S_O–Sr_Hf in monoclinic HfO2 (charge +1, spin 1/2, on the O site with 3 Hf at a mean 2.08 Å, about C1 symmetry, nucleus: Hf with 7 O at 2.09 to 2.25 Å and 1 S at 2.57 Å, 2.57 Å from the atom with the most spin) was studied in PBEsol on HSE06 geometries (remark: this charge is never the stable one), where its net spin on the atom (in its Voronoi cell) equals 0.003 electrons.